Simulation summary

Crystal  System  Theory  Remark  Result
bare alpha-Al2O3 (0001)  surface Al atom (bonded to H and 3 O; 0.6 Å above the adsorbate-free surface's top heavy atom) beside reacted AlHMe2 (split into CH3Al (on O), H (on Al) and CH3 (on Al)), coverage 0.73 per nm²  r²SCAN ΔSCF on r²SCAN+rVV10 geometries  its lab check passed, but had no case like this; its calibration, in a metal, may not carry over; other products may be lower  core-level Al 2p3/2 binding energy (from the vacuum level of the adsorbate-free surface, calibrated to one measured line) 77.82 eV
bare RuAl(110)  surface Al atom (bonded to 6 Ru and 4 Al, and to Ru of the adsorbate; level with the adsorbate-free surface's top heavy atom; one of 2 alike) beside reacted RuCp2 (split into C10H9Ru (on Al and Ru) and H (on Ru)), coverage 1.00 per nm²  RPBE ΔSCF on r²SCAN+rVV10 geometries  its lab check passed, but had no case like this; its calibration, in a metal, may not carry over; other products may be lower  core-level Al 2p3/2 binding energy (from the Fermi level, calibrated to one measured line) 72.09 eV